Calculated properties

formula  space group  case  method  remark  result
C2H6Cl5TaTe  Cmc21, No. 36  at 2 GPa  r²SCAN+D3(BJ)  without LO-TO splitting  highest optical phonon frequency at Γ 3202 cm-1
SnGe3Si6  Imm2  -  HSE06  -  calculated band gap 0.65 eV
Hf2ZrSe3Te3  P3m1, No. 156  -  r²SCAN+D3(BJ)  -  ρ 7.078 g cm⁻³; avg. NN distance rNN 2.766 Å; length of lattice vector a 3.844 Å; lattice parameter c 19.58 Å; Zr-site bond length averaged over the 6 nearest neighbours 2.882 Å
Ag2CoAu9  C2/m, No. 12  -  HISS  -  DOS within ~0.4 eV of EF 0.216 states/eV per atom; electron spin polarization in an energy window around EF -3.24 %; largest local magnetic moment (spin contribution) 2.042 Bohr magnetons
VNbFe4  F-43m  -  rMS-RPBEl  doubtful  magnetization M 0.76 μB/atom
CdGeN2  I-42d, No. 122  -  r²SCAN  -  ρ 6.734 g cm⁻³; avg. NN distance rNN 1.967 Å; length of lattice vector a 4.933 Å; lattice parameter c 8.638 Å; N-site bond length averaged over the 4 nearest neighbours 2.069 Å
SrAl2PbO6  R32, No. 155  -  mBJ  -  electron effective mass 0.44 m0
V5Ir  Cmmm, No. 65  at 2 GPa  r²SCAN  -  reflectance (589 nm) 62.20 %; refractive index at 589 nm 3.450; 589 nm extinction coefficient 4.087; refractive index at 193 nm 1.036; 193 nm extinction coefficient 2.580
Co5CuAg6  Cmmm, No. 65  -  EAM (force field)  -  isotropic shear modulus μ (Hill approximation) 49.43 GPa; VRH Young's modulus 133.4 GPa; ν (Hill average) 0.350; longitudinal acoustic velocity (polycrystalline average) 4.701 km s⁻¹; transverse wave speed cT in a polycrystalline solid 2.261 km s⁻¹; θD^el 311.1 K
VAu  P4/mmm  -  PBEsol  -  formation energy from the elements 0.03 eV per atom
RuAl2Mo2C5  R3m  -  PBEsol  -  average volume per atom 9.9 Å3/atom
C6H3I3  P212121, No. 19  at 6 GPa  rev-vdW-DF2  -  hole eff. mass (directional harmonic avg.) 1.002 m0
KNaPH  P3m1, No. 156  -  AM05  -  hole eff. mass (directional harmonic avg.) 1.018 m0; isotropic shear modulus μ (Hill approximation) 8.61 GPa; VRH Young's modulus 22.10 GPa; elastic constant C11 43.06 GPa; elastic constant C12 17.95 GPa
Pb2CdSnSe2S2  Pm  +1.6% biaxial strain in the (100) plane, other dimensions held  HSE06  -  calculated smallest direct gap 0.463 eV
YCr2AlO6  R3, No. 146  R3 order with 50% unlike pairs  PBEsol+DMFT  not the ground state  maximum long-time d-shell magnetic moment in the paramagnetic phase 2.948 Bohr magnetons; max. instantaneous d moment 3.084 Bohr magnetons
ZrScAg8  C2/m  -  PBEsol  -  bulk modulus 111 GPa
Pb2CdSnTe4  Cmmm, No. 65  -  rMS-RPBEl  doubtful: it includes the strain energy of another functional's geometry  formation energy from the elements -0.30 eV per atom
MgPbSnTe3  P3m1, No. 156  +3% uniaxial strain along [0001], other dimensions held  r²SCAN  -  strain-induced change in total energy 5.693 meV/atom; σ_uniaxial (tensile > 0) 1.813 GPa
TaZnTl2  P4/mmm, No. 123  -  BEEF-vdW  -  DOS within ~0.2 eV of EF 0.683 states/eV per atom; average Fermi velocity 4.633 10⁵ m/s
Rb2AuBi  Cmcm, No. 63  -  r²SCAN  -  θD^el 95.74 K
EuCuSF  P4/nmm  -1% uniaxial strain along [001]  HSE06  -  magnetization M 1.75 μB/atom
Sr2Fe3O5  Cmmm, No. 65  on the lattice of Sr2Cu3O5  r²SCAN  -  DOS within ~0.2 eV of EF 0.244 states/eV per atom; electron spin polarization in an energy window around EF -47.24 %; largest local magnetic moment (spin contribution) 3.481 Bohr magnetons
Ag4Cu5Al3  P3m1  -  SOGGA  -  DOS within ~0.4 eV of EF 0.267 states/eV per atom
BaMo2O5  C2/m, No. 12  on the lattice of BaTi2O5  r²SCAN  -  avg. NN distance rNN 2.024 Å; average Mo-site bond length (first coordination sphere) 2.040 Å